{"compound": "bare Ru(0001)", "system": "reaction Ru(EtCp)2 → C14H17Ru* + H* (by C-H scission; Ru(EtCp)2 = bis(ethylcyclopentadienyl)ruthenium) at a full inhibitor layer of methanesulfonic acid (bound by MeSO3H → CH3SO3* + ½ H2; 5.7 per nm²), less one molecule per cell,, 1.57 nm² cell", "method": "r2SCAN+rVV10", "Bader charge of the reacting Ru atom at the transition state [e]": 0.16, "Bader charge of the reacting C atom at the transition state [e]": -0.19, "Bader charge of the reacting H atom at the transition state [e]": -0.09}
{"compound": "bare RuO2(110)", "system": "reaction SiMe3(NMe2) → SiMe3* + NMe2* (dissociative adsorption), 1.18 nm² cell", "method": "r2SCAN+rVV10", "remark": "r2SCAN+rVV10's magnetism here may be an artefact", "Bader charge of the reacting Ru atom at the transition state [e]": 1.78, "Bader charge of the reacting O atom at the transition state [e]": -1.10, "Bader charge of the reacting Si atom at the transition state [e]": 2.93, "Bader charge of the reacting N atom at the transition state [e]": -1.23}